DFT results

- (100)-oriented Cd2Cu2Ba2S5 surface (No. 12), 6.6 Å slab: r²SCAN+SOC (remark: doubtful: it includes the strain energy of another functional's geometry) surface energy 0.56 J m-2
- Co4GaSe8 (F-43m), (001) surface, 5.0 Å film: r2SCAN mean NN distance 2.304 Å, film thickness (nucleus to nucleus) 3.057 Å, shortest interatomic distance 2.241 Å
- CuAu4Pd3 (No. 12), neutral Pd monovacancy (V_Pd) (next to 8 Au and 4 Pd), relative to the pure elements, supercell of 32 atoms: MACE-MPA-0 (machine-learned potential) formation enthalpy 0.87 eV
- (10-10)-oriented Sn2CuCo surface (No. 164), 6.9 Å slab: r2SCAN DOS within ~0.2 eV of EF 0.592 states/eV per atom
- (10-10)-oriented In3RhCa3Ge2 surface (No. 189), 19.0 Å slab: r2SCAN surface energy 0.96 J m-2
- Nb2Co3Zn2 (R-3m), (10-11) surface, 10.7 Å film: r2SCAN work function Φ 3.55 eV
- (11-20)-oriented Ta3TiC2Sn2 surface (No. 156), 6.4 Å slab: HSEsol+SOC calculated energy band gap 0.00 eV
- (110)-oriented W3Nb2Ta surface (No. 123), 9.1 Å slab: HSE06 work function Φ 4.81 eV
- (10-10)-oriented Al3AuPt2Zr3 surface (No. 189), 17.7 Å slab: rVV10 DOS within ~0.2 eV of EF 0.601 states/eV per atom
- BiGdO4 (No. 15), Sn atom occupying a Bi lattice site (Sn_Bi), 1 out of 4: PBEsol total spin moment per cell 27 μ_B, maximum spin magnetic moment on a single atom 6.841 μ_B
- TaVO5 (Pnma), C substituting for O (site 3 of 4), 1 in 20: PBEsol+DMFT maximum dynamically screened moment of a d shell in the paramagnetic state 0.288 μ_B, largest instantaneous d-shell moment m_inst 1.536 μ_B
- (100)-oriented ScBa2O4 surface (No. 139), 6.2 Å slab: HSE06 (remark: doubtful: it includes the strain energy of another functional's geometry) surface energy 0.78 J m-2